Computed values

r²SCAN+rVV10 on rescaled rev-vdW-DF2 geometries run on one Br atom filling a monovacancy 2.3 Å beneath the Pd(111) surface (remark: the same calculation in rev-vdW-DF2 missed its lab check on pure metals) finished: incorporation energy of Br in place of Pd (Br supplied by gaseous HBr minus ½ H2, displaced atom going to crystalline Pd) = 1.58 eV, E_seg (vs. equivalent site 4.5 Å deep, negative when this site is preferred) = -0.02 eV